At the r2SCAN+rVV10 level, an inhibitor layer of imidazole (bound by imidazole → C3H3N2* + ½ H2) on pristine Ru(0001) (1.57 nm² supercell, coverage of 0.6 molecules/nm²) (remark: this form may be reached only by further steps) shows a work function of 4.86 eV.

According to rev-vdW-DF2//r2SCAN+rVV10, the reaction Hf(NMe2)4 → Hf(NMe2)3* + NMe2* (Hf(NMe2)4 = tetrakis(dimethylamido)hafnium) at a full inhibitor layer of pyridine (bound by pyridine → C5H4N* + H*; 2.0 per nm²) on amorphous MoO3 with an OH density of 4.1 nm⁻², as a model of native Mo oxide (1.46 nm² supercell) (remark: not checked against measurements; a surface atom is drawn up, over an unknown barrier; from a constrained structure, not a true saddle; its electronic state is in doubt; one patch of a glass that a learned potential made) has a transition-state energy (relative to the separated reactants) of -0.76 eV, an activation barrier (from the adsorbed state) of 0.16 eV and a shift of the transition-state energy by the inhibitor (inhibited less uninhibited surface, each at its best site) of 0.31 eV.